Calculated properties

CH$_2$ adsorbed on Ru(0001) with a precoverage of 2.0 CH$_2$CHCHCH$_2$ nm⁻², slab cell with a surface area of 1.02 nm²
functional: rev-vdW-DF2
net atoms-in-molecules (AIM) charge of the adsorbate: -0.50 e
ΔΦ (after minus before adsorption): -0.11 eV
top harmonic vibrational frequency of the adsorbed species: 2923 1/cm

atomic O adsorbed on Rh(111) precovered with 9.9 F per nm², 1.01 nm² cell
functional: rev-vdW-DF2
net atoms-in-molecules (AIM) charge of the adsorbate: -0.65 e
ΔΦ (after minus before adsorption): 0.03 eV
top harmonic vibrational frequency of the adsorbed species: 513 1/cm